Simulation summary

* MgO₈Cl₂ (P2₁/c): DD-PBE0 computed widest gap near the Fermi level 10.81 eV, computed gap between filled and empty levels 10.81 eV
* PbCdSe2 (C2/m): HSE06 computed widest gap near the Fermi level 0.818 eV, computed gap between filled and empty levels 0.818 eV